formula, space group, case, method, remark, result
zirconium boride ZrB2, "P6/mmm, No. 191", substitutional gallium impurity at the zirconium site, optB86b-vdW on r²SCAN geometries, not checked against measurements; may not be converged with the cell's size, solution energy of Ga relative to bulk Ga and bulk Zr 5.15 eV
Cu, "Fm-3m, No. 225", "bromine in an interstitial position, minimum-energy configuration, Br uptake from Br2 gas", RPBE on rescaled r²SCAN geometries, "not checked against measurements; the small cell strains the interstitial, raising its energy", dissolution energy neglecting zero-point vibrations 5.08 eV; heat of solution with the ZPE correction calculated in r2SCAN 5.10 eV
amorphous Si40O70 cell representing SiOₓ at x = 1.75, -, "one NH3 molecule, most stable location in one simulation box, center-to-nearest-atom distance in undisturbed glass: 2.29 Å, shortest contact: H···O 1.94 Å", r²SCAN+rVV10, not checked against measurements; the glass is a bond-switching model, "ΔE_sol (free gas → dissolved state, negative if exothermic) -0.65 eV; zero-point energy (ZPE) contribution to the energy of solution 0.17 eV"
rhodium silicide RhSi, "Pnma, No. 62", substitutional yttrium impurity at the silicon site, optB86b-vdW on r²SCAN geometries, not checked against measurements, solution energy of Y relative to bulk Y and bulk Si 1.72 eV
an extra Ni atom in amorphous Si4O5N2, -, "charge -1, Fermi level at mid-gap, mean over cells' lowest sites", HSE06 on r²SCAN geometries, not checked against measurements; a learned potential made the glass, solution energy with a gas-phase Ni atom as reference -2.11 eV
a-GeO2, -, "one He atom, most stable location in one simulation box, center-to-nearest-atom distance in undisturbed glass: 3.09 Å, shortest contact: He···O 3.08 Å", PBE0-D3(BJ) on r²SCAN+rVV10 geometries, not checked against measurements; a learned potential made the glass, "ΔE_sol (free gas → dissolved state, negative if exothermic) -0.04 eV"
Ru-Al compound RuAl, "Pm-3m, No. 221", substitutional beryllium impurity at the ruthenium site, r²SCAN, not checked against measurements, solution energy of Be relative to bulk Be and bulk Ru 0.77 eV
HfC, Fm-3m, "Cd on Hf's site, rich limits set by the pure elements or spontaneous vacancies, ignoring other compounds", RPBE on r²SCAN geometries, not checked against measurements, dissolution energy of Cd from bulk Cd (Hf-rich) 6.19 eV; dissolution energy of Cd from bulk Cd (C-rich) 5.07 eV
hafnium boride HfB2, "P6/mmm, No. 191", "substitutional titanium impurity at the hafnium site, element-rich limits at μ_i = μ_i(pure element) or where a vacancy formation energy reaches zero, other compounds neglected", optB86b-vdW on r²SCAN geometries, not checked against measurements; may not be converged with the cell's size, dissolution energy of Ti from bulk Ti (Hf-rich) 0.10 eV; dissolution energy of Ti from bulk Ti (B-rich) -3.02 eV
titanium silicide TiSi, "Pnma, No. 62", "V_Si–P complex, P with 2 Si and 7 Ti neighbors, including Si vacancy formation, chemical potentials from gaseous P2 for P and the pure element for Si", RPBE on rescaled r²SCAN geometries, not checked against measurements, dissolution energy neglecting zero-point vibrations -1.03 eV; heat of solution with the ZPE correction calculated in r2SCAN -0.99 eV
interstitial Al in amorphous As2Se3, -, "q = +1, E_F = E_g/2 above the VBM, average of the lowest-energy sites of all cells", r²SCAN, not checked against measurements; a learned potential made the glass; the guest binds to a flaw of the glass in some cells, solution energy referenced to bulk Al -1.61 eV; solution energy with a gas-phase Al atom as reference -5.20 eV
Al, Fm-3m, Ag on Al's site, optB86b-vdW on r²SCAN geometries, not checked against measurements, solution energy of Ag relative to bulk Ag 0.01 eV
a-Y2Si2O7, -, "one Kr atom, most stable location in one simulation box, center-to-nearest-atom distance in undisturbed glass: 2.44 Å, shortest contact: Kr···O 2.82 Å", PBE0-D3(BJ) on r²SCAN+rVV10 geometries, not checked against measurements; a learned potential made the glass; bonds of the glass change, "ΔE_sol (free gas → dissolved state, negative if exothermic) 0.88 eV"
a-Hf2Si2O5N2, -, "one N2 molecule, most stable location in one simulation box, center-to-nearest-atom distance in undisturbed glass: 2.57 Å, shortest contact: N···O 2.50 Å", PBE0-D3(BJ) on r²SCAN+rVV10 geometries, not checked against measurements; a learned potential made the glass, "ΔE_sol (free gas → dissolved state, negative if exothermic) 0.99 eV"
WSi2, I4/mmm, "interstitial H, most stable site, H next to 2 Si and 2 W, H taken from H2 gas", PBEsol on rescaled r²SCAN geometries, not checked against measurements, dissolution energy neglecting zero-point vibrations 1.21 eV; heat of solution with the ZPE correction calculated in r2SCAN 1.30 eV
palladium silicide Pd2Si, "P-62m, No. 189", "substitutional tin impurity at the palladium site, lowest-energy inequivalent site", RPBE on r²SCAN geometries, not checked against measurements, solution energy of Sn relative to bulk Sn and bulk Pd 1.26 eV
Mo-Al compound Mo3Al, "Pm-3n, No. 223", "substitutional tantalum impurity at the molybdenum site, element-rich limits at μ_i = μ_i(pure element) or where a vacancy formation energy reaches zero, other compounds neglected", r²SCAN, not checked against measurements, dissolution energy of Ta from bulk Ta (Mo-rich) -0.16 eV; dissolution energy of Ta from bulk Ta (Al-rich) -0.50 eV
molybdenum carbide Mo2C, "Pbcn, No. 60", substitutional yttrium impurity at the molybdenum site, optB86b-vdW on r²SCAN geometries, not checked against measurements, solution energy of Y relative to bulk Y and bulk Mo 0.55 eV
molybdenum carbide MoC, "P-6m2, No. 187", cadmium in an interstitial position, RPBE on r²SCAN geometries, not checked against measurements; it pushes an atom of C off its site, solution energy of Cd relative to bulk Cd 12.02 eV
Os-Al compound OsAl, "Pm-3m, No. 221", "substitutional palladium impurity at the osmium site, element-rich limits at μ_i = μ_i(pure element) or where a vacancy formation energy reaches zero, other compounds neglected", optB86b-vdW on r²SCAN geometries, not checked against measurements, dissolution energy of Pd from bulk Pd (Os-rich) -1.16 eV; dissolution energy of Pd from bulk Pd (Al-rich) -1.90 eV
interstitial Ir in amorphous Ta2O5, -, "q = +3, E_F = E_g/2 above the VBM, average of the lowest-energy sites of all cells", r²SCAN+rVV10 on r²SCAN geometries, not checked against measurements; a learned potential made the glass, solution energy referenced to bulk Ir 2.11 eV; solution energy with a gas-phase Ir atom as reference -5.47 eV
"Si-rich hydrogenated amorphous silicon nitride (a-SiN:H, 13 at.% H, Si52N56H16 supercell)", -, "one H2 molecule, lowest-energy solute site in one amorphous cell, centred 2.18 Å from the nearest atom of the solute-free host, minimum solute–host separation r(H–H) = 2.05 Å", PBE0-D3(BJ) on r²SCAN+rVV10 geometries, not checked against measurements; the glass is a bond-switching model, "ΔE_sol (free gas → dissolved state, negative if exothermic) -0.15 eV"
vanadium aluminum carbide V2AlC, "P63/mmc, No. 194", "V_Al–O complex, O with 2 Al and 2 V neighbors, including Al vacancy formation, chemical potentials from gaseous O2 for O and the pure element for Al", RPBE on rescaled r²SCAN geometries, not checked against measurements, dissolution energy neglecting zero-point vibrations -0.35 eV; heat of solution with the ZPE correction calculated in r2SCAN -0.31 eV
titanium aluminum nitride Ti2AlN, "P63/mmc, No. 194", "V_N–Cl complex, Cl coordinated by 6 Ti, vacancy formation energy included, Cl referenced to Cl2 gas and removed N to elemental N", r²SCAN, not checked against measurements, dissolution energy neglecting zero-point vibrations 4.47 eV; zero-point-corrected energy of solution ΔE_sol 4.53 eV
titanium silicide TiSi2, "Cmcm, No. 63", substitutional hafnium impurity at the titanium site, r²SCAN, not checked against measurements, solution energy of Hf relative to bulk Hf and bulk Ti 0.19 eV
interstitial Ca in amorphous In2O3, -, "q = +2, E_F = E_g/2 above the VBM, average of the lowest-energy sites of all cells", HSE06 on r²SCAN geometries, not checked against measurements; a learned potential made the glass, solution energy with a gas-phase Ca atom as reference -7.75 eV
Rh-Al compound RhAl, "Pm-3m, No. 221", "substitutional lithium impurity at the rhodium site, element-rich limits at μ_i = μ_i(pure element) or where a vacancy formation energy reaches zero, other compounds neglected", r²SCAN, not checked against measurements, dissolution energy of Li from bulk Li (Rh-rich) 1.55 eV; dissolution energy of Li from bulk Li (Al-rich) -0.23 eV
"bismuth interstitial in hydrogenated silicon nitride glass (SiN:H), 20 at.% hydrogen", -, "charge state 0, ground-state site in each structural model, averaged over models", r²SCAN, not checked against measurements; the glass is a bond-switching model, solution energy referenced to bulk Bi 2.01 eV; solution energy with a gas-phase Bi atom as reference -0.27 eV
amorphous SiBCN containing 8 atomic percent hydrogen (modeled as Si28B24N54C8H10), -, "one NO molecule, most stable location in one simulation box, center-to-nearest-atom distance in undisturbed glass: 2.62 Å, shortest contact: O···H 2.24 Å", PBE0-D3(BJ) on r²SCAN+rVV10 geometries, "not checked against measurements; the glass is a bond-switching model; the search can miss sites where the gas takes an electron or reacts; for the intact gas, which may also react with the glass; a structure isn't fully relaxed; another electronic state may be lower", "ΔE_sol (free gas → dissolved state, negative if exothermic) -0.15 eV"
added magnesium atom in borosilicate glass with B:Si = 4:15, -, "charge state 0, ground-state site in each structural model, averaged over models", r²SCAN, not checked against measurements; the glass is a bond-switching model, solution energy referenced to bulk Mg 0.84 eV; solution energy with a gas-phase Mg atom as reference -0.87 eV
an extra Ni atom in amorphous MgSiO3, -, "charge 0, mean over cells' lowest sites", r²SCAN, not checked against measurements; a learned potential made the glass; the glass settled further in some cells, solution energy referenced to bulk Ni 2.38 eV; solution energy with a gas-phase Ni atom as reference -2.21 eV
tantalum carbide TaC, "Fm-3m, No. 225", iron in an interstitial position, r²SCAN, not checked against measurements, solution energy of Fe relative to bulk Fe 5.69 eV